Calculated properties

Task: estimate the r²SCAN + a wind-force scattering model result for the migration of a lattice Mo atom into a neighboring V_Mo site in molybdenum disilicide (MoSi2) (space group I4/mmm) (hop length 3.2 Å, hop vector (0, -1, 0) in units of the lattice vectors a, b, c) (remark: this method missed its lab check; the scattering model may not suit this case; may be far off, as the crystal has few carriers; its sign is often wrong in transition metals).
Answer: electron-wind coefficient K, the wind's effective charge times the resistivity (negative if pushed along the electron flow) (current along the jump) -2575 μΩ cm